crystal & system & method & remark & barrier height from the adsorbed reactant to the transition state [eV] \\
\hline
N$_2$O(ads) → NO(ads) + N(ads) on Mo(110) at a CH$_2$CHCHCH$_2$ precoverage of 1.8 nm⁻² & 1.12 nm² cell & r2SCAN+rVV10//rev-vdW-DF2 & the same calculation in rev-vdW-DF2 missed its lab check on clean surfaces' barriers; the layer rearranges into a higher form than its reference, and a lower one may exist; an adsorbed state may be short-lived; it may split as it lands; the layer has a lower arrangement that the search missed & 0.47 \\